DFT results

When a substitutional Mn impurity at the Y site in cubic yttria (on the Y site with 6 O neighbours at a mean 2.28 Å, net spin 4 μB at charge +2 and 3 μB at charge +1) is calculated with DD-r²SCAN (remark: the same atoms are lower as another defect; such values missed their lab check), the effective phonon energy (charge +2, along the +2/+1 configuration coordinate) is 32 meV, the relaxation energy (charge +1, from the geometry of charge +2) is 1.51 eV, the Huang Rhys factor (charge +1, from the geometry of charge +2) is 39, the effective phonon energy (charge +1, along the +2/+1 configuration coordinate) is 35 meV and the emission width at 0 K (electron capture at charge +2) is 0.62 eV.
When an As-site vacancy paired with a substitutional C impurity at the As site (V(As)–C(As)) in zinc-blende GaAs (total spin moment of 1 μB in the +1 charge state and 0 μB in the 0 charge state) is calculated with DD-r²SCAN (remark: one charge is never the lowest (negative U); one vibration describes it poorly; such values missed their lab check), the effective phonon energy (charge +1, along the +1/0 configuration coordinate) is 9 meV, the Huang Rhys factor (charge 0, from the geometry of charge +1) is 54, the effective phonon energy (charge 0, along the +1/0 configuration coordinate) is 12 meV and the emission width at 0 K (electron capture at charge +1) is 0.13 eV.
We ran hybrid DFT (HSE06) on a substitutional Ca impurity at the Ga site paired with a substitutional Be impurity at the Ga site (Ca(Ga)–Be(Ga)) in wurtzite GaN (total spin moment of 0 μB in the 0 charge state and 1 μB in the -1 charge state) (remark: one vibration describes it poorly; such values missed their lab check) and found that its effective phonon energy (charge 0, along the 0/-1 configuration coordinate) is 56 meV and its effective phonon energy (charge -1, along the 0/-1 configuration coordinate) is 56 meV.
We ran DD-r²SCAN on a vacancy of In next to interstitial H in InGaZnO4 in P2/m (with its cations ordered, on the In site with 6 O neighbours at a mean 2.19 Å, net spin 2 μB at charge +2 and 1 μB at charge +1) (remark: the same atoms are lower as another defect; one vibration describes it poorly; such values missed their lab check) and found that its effective phonon energy (charge +2, along the +2/+1 configuration coordinate) is 15 meV, its Huang Rhys factor (charge +1, from the geometry of charge +2) is 76, its effective phonon energy (charge +1, along the +2/+1 configuration coordinate) is 26 meV and its emission width at 0 K (electron capture at charge +2) is 0.35 eV.